Computed values

HSE06 gives TaCo₂Cu in P4/mmm, #123 an electronic DOS in a window of about ±0.2 eV centered on the Fermi energy of 0.143 states/eV per atom. PET-MAD-S 1.6 (machine-learned potential) predicts that ordered Ti₂Mo₀.₅W₀.₅C₂ in Pm, #6 ((001)-plane biaxial strain: +1.5%, cell clamped out of plane) has a strain energy of 8.204 meV atom⁻¹ and an average in-plane stress (tensile positive) of 7.159 GPa. SevenNet-l3i5 (machine-learned potential) predicts that Sc2Ni2Si in Immm has a formation enthalpy of -0.74 eV per atom. SevenNet-0 (machine-learned potential) predicts that MnCo₄Ga₃ in R3̄m, #166 has a bulk modulus of 185 GPa.